When Al substituting for B in Hf4In2BN (P-3m1) (1 in 4) is calculated with r2SCAN, the D(E) averaged from about 0.4 eV below to about 0.4 eV above EF is 0.417 states/eV per atom.
When copper-site gallium in CaCu₃Ir₄O₁₂ (Im3̄, #204) (1-in-6 replacement) is calculated with r²SCAN+rVV10, the D(E) averaged from about 0.4 eV below to about 0.4 eV above EF is 0.517 states/eV per atom.
When a neutral indium vacancy (13-fold site) in In₂Al (Fddd, #70) (simulation box of 36 atoms) is calculated with LDA, the D(E) averaged from about 0.4 eV below to about 0.4 eV above EF is 0.453 states/eV per atom.
When Ba₂CaTaO₆ (C2/m, #12) is calculated with r2SCAN, the D(E) averaged from about 0.4 eV below to about 0.4 eV above EF is 0.860 states/eV per atom.
We ran PBEsol+SOC on platinum-site gold in HfPtNi₄ (F4̄3m, #216) (1-in-4 replacement) and found that its D(E) averaged from about 0.4 eV below to about 0.4 eV above EF is 1.073 states/eV per atom.
When aluminum-site zinc in In₃AlAsSb₃ (P3m1, #156) (1-in-4 replacement) is calculated with r2SCAN, the D(E) averaged from about 0.4 eV below to about 0.4 eV above EF is 0.153 states/eV per atom.
We ran r2SCAN on Zn substituting for Mo in A15 Mo3Ge (Pm-3n) (1 in 24) and found that its D(E) averaged from about 0.4 eV below to about 0.4 eV above EF is 0.495 states/eV per atom.
We ran MVS on Si substituting for Al in Rh2NiAl (P4/mmm) (1 in 8) (remark: doubtful: the average over energy may be far from the value at the Fermi level itself, and can even change the other way) and found that its D(E) averaged from about 0.4 eV below to about 0.4 eV above EF is 0.988 states/eV per atom.
We ran r2SCAN on a neutral Sb vacancy in Sc4SbS2 (P21/m) (28-atom cell) and found that its D(E) averaged from about 0.4 eV below to about 0.4 eV above EF is 0.631 states/eV per atom.
We ran r2SCAN on aluminum-site cadmium in full-Heusler Co₂FeAl (1-in-8 replacement) and found that its D(E) averaged from about 0.4 eV below to about 0.4 eV above EF is 0.473 states/eV per atom, its degree of spin polarisation around EF is -24.11 % and its maximum atom-resolved spin moment is 2.974 Bohr magnetons.
We ran r2SCAN on silicon-site antimony in Fe₅Ga₂Si (I4/mmm, #139) (1-in-4 replacement) (remark: doubtful: it relaxed to a cell whose proportions differ from the given one's by over 8%) and found that its D(E) averaged from about 0.4 eV below to about 0.4 eV above EF is 0.669 states/eV per atom, its degree of spin polarisation around EF is -49.89 %, its net spin magnetization integrated over the cell is 47.25 Bohr magnetons and its maximum atom-resolved spin moment is 2.825 Bohr magnetons.
We ran r2SCAN on a neutral silicon vacancy (3-fold site) in Zr₂Ru₁₂Si₇ (P6̄, #174) (simulation box of 42 atoms) and found that its D(E) averaged from about 0.4 eV below to about 0.4 eV above EF is 0.747 states/eV per atom.
When molybdenum-site tungsten in Ti₂MoPd (P4/mmm, #123) (1-in-8 replacement) is calculated with optB86b-vdW, the D(E) averaged from about 0.4 eV below to about 0.4 eV above EF is 0.770 states/eV per atom.
When Zr6Mo3W (Amm2) is calculated with HSE06, the D(E) averaged from about 0.4 eV below to about 0.4 eV above EF is 1.073 states/eV per atom.
We ran r2SCAN on a neutral magnesium-on-yttrium antisite defect in MgY₂ScC (P4/mmm, #123) (simulation box of 40 atoms) and found that its D(E) averaged from about 0.4 eV below to about 0.4 eV above EF is 0.810 states/eV per atom.
When a neutral yttrium vacancy in YCo₂Si₂ (I4/mmm, #139) (simulation box of 25 atoms) is calculated with PBEsol, the D(E) averaged from about 0.4 eV below to about 0.4 eV above EF is 0.567 states/eV per atom.
We ran optPBE-vdW on substitutional gallium in alpha-Ti (P6₃/mmc, #194) (1-in-36 replacement) and found that its D(E) averaged from about 0.4 eV below to about 0.4 eV above EF is 1.303 states/eV per atom.
When MnIr₃ (P6₃/mmc, #194) is calculated with LDA (remark: not the ground state), the D(E) averaged from about 0.4 eV below to about 0.4 eV above EF is 1.105 states/eV per atom, the degree of spin polarisation around EF is 40.73 % and the maximum atom-resolved spin moment is 1.965 Bohr magnetons.
We ran PBEsol on a neutral iron-on-aluminum antisite defect (14-fold site) in Fe₅Al₄Si (P4/mmm, #123) (simulation box of 40 atoms) (remark: doubtful) and found that its D(E) averaged from about 0.4 eV below to about 0.4 eV above EF is 1.007 states/eV per atom, its degree of spin polarisation around EF is -33.46 %, its net spin magnetization integrated over the cell is 9.932 Bohr magnetons and its maximum atom-resolved spin moment is 2.025 Bohr magnetons.
We ran PBEsol on a neutral arsenic vacancy (site 3 of 3) in La₂RuPt₃As₄ (P4̄m2, #115) (simulation box of 30 atoms) and found that its D(E) averaged from about 0.4 eV below to about 0.4 eV above EF is 0.552 states/eV per atom.
When N substituting for O (next to 2 Al) in Ca2MnAlO5 (Ima2) (1 in 20) is calculated with r2SCAN, the D(E) averaged from about 0.4 eV below to about 0.4 eV above EF is 0.075 states/eV per atom, the degree of spin polarisation around EF is 99.94 %, the net spin magnetization integrated over the cell is 15 Bohr magnetons and the maximum atom-resolved spin moment is 3.337 Bohr magnetons.
When TaNb₂VN₄ (P3m1, #156) is calculated with PBEsol, the D(E) averaged from about 0.4 eV below to about 0.4 eV above EF is 0.169 states/eV per atom.
We ran HSE06 on SrAgO₂ (P4/mmm, #123) and found that its D(E) averaged from about 0.4 eV below to about 0.4 eV above EF is 0.118 states/eV per atom.
When indium-site mercury in Mg₅PdIn (P4/mmm, #123) (1-in-4 replacement) is calculated with HSE06, the D(E) averaged from about 0.4 eV below to about 0.4 eV above EF is 0.318 states/eV per atom.